Calculated properties

[AM05] α-Ti, under uniaxial strain of +2% in the [0001] direction: ρλ figure of merit for basal-plane transport = 13.29 10⁻¹⁶ Ω m², ρ_0λ along c = 9.745 10⁻¹⁶ Ω m², strain-induced change in total energy = 3.612 meV per atom, uniaxial stress σ (positive in tension) = 3.128 GPa
[LDA] Al4P3As (space group P-4m2) (remark: doubtful: it includes the strain energy of another functional's geometry): formation energy = -0.57 eV/atom